With MACE-MPA-0 (machine-learned potential), we obtain for Hf5Pd (space group P4/mmm) (remark: without LO-TO splitting) a top zone-centre optical mode of 142 1/cm.
With HSE06, we obtain for the W-Ni-Al compound W2NiAl3 (space group No. 166) (uniaxial [0001] strain of -4.5%, laterally clamped) (remark: without LO-TO splitting) a top zone-centre optical mode of 612 1/cm.
Calculations on Pb2Ge2S3Se (space group No. 166) with PET-OMAD-S (machine-learned potential) (remark: without LO-TO splitting) yield a top zone-centre optical mode of 231 1/cm.
Calculations on YAgSSe (space group No. 35) with PBEsol (remark: without LO-TO splitting) yield a top zone-centre optical mode of 298 1/cm.
With r²SCAN, we obtain for RhPt2Sn2 (space group P-3m1) (on the lattice of RhPt2Ga2) (remark: without LO-TO splitting) a top zone-centre optical mode of 269 1/cm.
With WC, we obtain for the Mg-La-Zn compound Mg4LaZn (space group No. 123) (remark: without LO-TO splitting) a top zone-centre optical mode of 276 1/cm.
With rVV10, we obtain for InGa3Te3Se (space group No. 156) (+1.5% equibiaxial strain in (0001), other strain components zero) (remark: without LO-TO splitting) a top zone-centre optical mode of 259 1/cm.
Calculations on Mg3Pb3Se5Te (space group No. 156) with PET-OMAD-S (machine-learned potential) (remark: without LO-TO splitting) yield a top zone-centre optical mode of 289 1/cm.
With PBEsol, we obtain for WVGeSi3 (space group No. 38) (remark: without LO-TO splitting) a top zone-centre optical mode of 416 1/cm.
Calculations on Ga2Al4N5P (space group No. 156) with PET-OMat-S (machine-learned potential) (remark: without LO-TO splitting) yield a top zone-centre optical mode of 795 1/cm.
Calculations on Sr2Mg2SiGe (space group No. 99) (-1.5% uniaxial deformation along [110]) with HSE06 (remark: without LO-TO splitting) yield a top zone-centre optical mode of 302 1/cm.
Calculations on yttrium scandium vanadium oxide (YScV2O8) (space group No. 82) (ε_biax = -0.75% in the (001) plane) with r²SCAN (remark: without LO-TO splitting) yield a top zone-centre optical mode of 848 1/cm.